Computed values

[r2SCAN] single O vacancy near where Al2O3 meets the In-terminated (001) face of InP, 3.5 Å into the amorphous Al2O3 from interface 1, the upper cation-terminated (001) face of InP against Al2O3, at a site bonded to 3 Al (remark: one site in one model; a metastable level in HSE06; the same calculation in HSE06 missed its lab check): trap energy ET − EV for the +1/0 transition, with respect to the InP valence band = 0.59 eV
[HSE06] single O vacancy near where HfO2 meets the In-terminated (001) face of InP, 3.3 Å into the amorphous HfO2 from interface 1, the upper cation-terminated (001) face of InP against HfO2, at a site bonded to 4 Hf (remark: one site in one model; one charge is only metastable; this method missed its lab check): trap energy ET − EV for the +1/0 transition, with respect to the InP valence band = 1.97 eV, CTL (+1/0) depth below the InP CBM = -0.65 eV, (+1/0) charge transition level above the a-HfO2 VBM = 3.66 eV, (+1/0) charge transition level below the CBM of amorphous HfO2 = 1.90 eV